First-principles data

PBEsol on r²SCAN geometries gives one impact of a neutral 35 eV Ar atom on reconstructed F-terminated a-Al₂O₃ surface (incident along the normal, aimed at a point 0.1 Å from the middle of the widest gap between the top atoms, trajectory axis 0.39 Å from Al sitting 1.4 Å below the top and 1.55 Å from O sitting 0.9 Å below the top, slab temperature 0 K, at maximum force on the projectile) (remark: not checked against measurements; one trajectory, not a mean; a learned potential made the glass) a potential energy U, with U = 0 for the slab at rest and the projectile infinitely far away of 17.91 eV.
RPBE on r²SCAN geometries predicts that one impact of a neutral 25 eV Ar atom on initially bare TiN(100), after 5.6 exchanges per nm² of N for O (incident along the normal, aimed at a point 0.1 Å from the highest Ti atom, on a line that passes 0.10 Å from Ti 0.2 Å below the top and 1.94 Å from N at the top, slab at 0 K, at the moment of the greatest force on the projectile) (remark: not checked against measurements; one trajectory, not a mean) has a potential energy U, with U = 0 for the slab at rest and the projectile infinitely far away of 16.06 eV.
RPBE on r²SCAN geometries predicts that one impact of a neutral 50 eV Ar atom on reconstructed, unterminated β-Si₃N₄(0001) slab (normal incidence, aimed 0.1 Å from the highest atom (N), path passing 0.10 Å from N at the top and 1.47 Å from Si 0.6 Å below the top, slab at 0 K, at peak force on the projectile) (remark: not checked against measurements; one trajectory, not a mean) has a potential energy U, with U = 0 for the slab at rest and the projectile infinitely far away of 18.03 eV.
RPBE on r²SCAN geometries predicts that one impact of a neutral 25 eV Ar atom on monoclinic HfO₂(001), bare and reconstructed (normal incidence aimed 1.65 Å from one O and 1.17 Å from another, these lying 0.1 Å and 1.7 Å below the top respectively, slab at 0 K, at F_max on the projectile) (remark: not checked against measurements; one trajectory, not a mean) has a potential energy U, with U = 0 for the slab at rest and the projectile infinitely far away of 8.45 eV.
PBEsol on r²SCAN geometries predicts that one impact of a neutral 25 eV Ar atom on (110) face of silicon with one hydrogen atom bonded to each outermost atom (incident along the surface normal, aim point 0.1 Å from the topmost Si, trajectory 0.91 Å from H (1.2 Å above the top) and 0.10 Å from a top Si, T = 0 K, at peak force on the projectile) (remark: not checked against measurements; one trajectory, not a mean) has a potential energy U, with U = 0 for the slab at rest and the projectile infinitely far away of 11.93 eV.